orthorhombic MoWGe2Si2 [Cmmm], 1/1 superlattice
functional: r²SCAN
average distance d_avg from Mo to the 10 nearest atoms: 2.657 Å